r²SCAN predicts that RbCd4P2As [R-3m] has a volume of 26.0 Å³/atom. GFN1-xTB (tight binding) gives Mo3S3Se2Te [P3m1] (+1.6% uniaxial strain along [1-100]) (remark: doubtful: it relaxed to a cell whose proportions differ from the given one's by over 8%) a volume of 18.8 Å³/atom. SG4 predicts that wurtzite AlAs [P6_3mc] (-3.6% uniaxial deformation along [0001], cell otherwise fixed) has an energy relative to the unstrained cell of 14.10 meV/atom and a uniaxial stress, positive in tension of -5.542 GPa. r²SCAN gives K2BaSrI6 [R3] ((0001) in-plane biaxial strain of -0.5%) a strain normal to the (0001) plane of 0.701 %.